compound & space group & method & lowest optical phonon at the zone centre (negative if imaginary) [cm⁻¹] \\
\hline
Al4GaAs2Sb3 & No. 8 & MACE-MPA-0 (machine-learned potential) & 50.69 \\